First-principles data

According to r2SCAN+rVV10, LiAlO2 (I-42d) has a magnetic moment of 0.00 μB/atom.